1. Pca2₁ HfO2 with 6.25% Si on the cation sites, ε = 0% (biaxial), (111) film, Hf30Si2O64 SQS supercell, uniform P reversal, spacer and polar layers trading places: PBEsol (remark: not checked against measurements) energy of the switched state relative to the initial state, with the dopant sites unchanged 0.0 meV per formula unit, switched charge density along c divided by two (P_s) 41.8 μC/cm²
2. polar orthorhombic ZrO2 (space group 29) with cation-site Y at 6.25% and compensating O vacancies on 1.56% of the O sublattice, ε = +2% (biaxial), (001) film, Zr30Y2O63 SQS supercell, uniform P reversal, spacer and polar layers trading places: PBEsol (remark: not checked against measurements) energy of the switched state relative to the initial state, with the dopant sites unchanged 9.7 meV per formula unit, switched charge density along c divided by two (P_s) 41.3 μC/cm²
3. polar orthorhombic ZrO2 (space group 29) with cation-site Sc at 6.25% and compensating O vacancies on 1.56% of the O sublattice, (111) layer under equibiaxial strain of +3%, one Zr30Sc2O63 special quasi-random cell, domain-wall-free polarization reversal through the tetragonal phase: r2SCAN (remark: not checked against measurements; the polar phase is strongly distorted; the tetragonal structure is distorted) energy of the switched state relative to the initial state, with the dopant sites unchanged 11.1 meV per formula unit, switched charge density along c divided by two (P_s) 34.1 μC/cm²
4. polar orthorhombic (Pca21) HfO2 with Ce on 9.38% of the cation sites, stress-free, one quasi-random Hf29Ce3O64 cell, uniform polarization reversal with the polar and spacer layers swapping roles: r2SCAN (remark: not checked against measurements) energy of the switched state relative to the initial state, with the dopant sites unchanged -0.1 meV per formula unit, switched charge density along c divided by two (P_s) 48.0 μC/cm²
5. Lu/Ta co-substituted Pca2₁ ZrO2 (Lu on 6.25% of cation sites, Ta on 6.25% of cation sites), zero external stress, single Zr28Lu2Ta2O64 SQS cell, concerted ferroelectric switching via tetragonal geometry: LDA (remark: not checked against measurements) energy of the switched state relative to the initial state, with the dopant sites unchanged -2.5 meV per formula unit, switched charge density along c divided by two (P_s) 56.4 μC/cm²
6. polar orthorhombic Hf0.5Zr0.5O2 (space group 29) with cation-site Y at 6.25% and compensating O vacancies on 1.56% of the O sublattice, (001) layer under equibiaxial strain of 0%, one Hf15Zr15Y2O63 special quasi-random cell, domain-wall-free polarization reversal through the tetragonal phase: r2SCAN (remark: not checked against measurements) energy of the switched state relative to the initial state, with the dopant sites unchanged 16.2 meV per formula unit, switched charge density along c divided by two (P_s) 46.9 μC/cm²
7. Pca2₁ ZrO2 with 12.5% Ti on the cation sites, zero stress, single Zr28Ti4O64 SQS cell, homogeneous polarization switching with polar and spacer layers interchanged: r2SCAN+rVV10 (remark: not checked against measurements) energy of the switched state relative to the initial state, with the dopant sites unchanged -0.7 meV per formula unit, switched charge density along c divided by two (P_s) 49.8 μC/cm²
8. Pca2_1 HfO2:(La,Al) with 3.12% La and 3.12% Al on the cation sublattice and 1.56% charge-compensating V_O on the O sublattice, zero stress, single Hf30LaAlO63 SQS cell, homogeneous polarization switching with polar and spacer layers interchanged: PBEsol (remark: not checked against measurements) energy of the switched state relative to the initial state, with the dopant sites unchanged 17.3 meV per formula unit, switched charge density along c divided by two (P_s) 48.3 μC/cm²
9. La/Nb co-substituted Pca2₁ HfO2 (La on 6.25% of cation sites, Nb on 6.25% of cation sites), zero stress, single Hf28La2Nb2O64 SQS cell, homogeneous polarization switching with polar and spacer layers interchanged: r2SCAN+rVV10 (remark: not checked against measurements) energy of the switched state relative to the initial state, with the dopant sites unchanged -2.7 meV per formula unit, switched charge density along c divided by two (P_s) 52.6 μC/cm²
10. polar orthorhombic ZrO2 (space group 29) with cation-site Sr at 3.12% and compensating O vacancies on 1.56% of the O sublattice, (001) layer under equibiaxial strain of +2%, one Zr31SrO63 special quasi-random cell, domain-wall-free polarization reversal through the tetragonal phase: r2SCAN (remark: not checked against measurements; the tetragonal structure is no minimum here, so the path may pass by others) energy of the switched state relative to the initial state, with the dopant sites unchanged 17.3 meV per formula unit, switched charge density along c divided by two (P_s) 37.7 μC/cm²
11. polar orthorhombic (Pca21) Hf0.75Zr0.25O2 with uncompensated vacancies on 3.12% of the O sites, stress-free, one quasi-random Hf24Zr8O62 cell, uniform polarization reversal with the polar and spacer layers swapping roles: r2SCAN (remark: not checked against measurements; an electronic state is unsure) energy of the switched state relative to the initial state, with the dopant sites unchanged 16.4 meV per formula unit, switched charge density along c divided by two (P_s) 52.4 μC/cm²
12. polar orthorhombic ZrO2 (space group 29) with cation-site Mg at 3.12% and compensating O vacancies on 1.56% of the O sublattice, (111) layer under equibiaxial strain of -2%, one Zr31MgO63 special quasi-random cell, domain-wall-free polarization reversal through the tetragonal phase: r2SCAN+rVV10 (remark: not checked against measurements) energy of the switched state relative to the initial state, with the dopant sites unchanged 10.0 meV per formula unit, switched charge density along c divided by two (P_s) 52.3 μC/cm², spontaneous polarization along the film normal 31.3 μC/cm²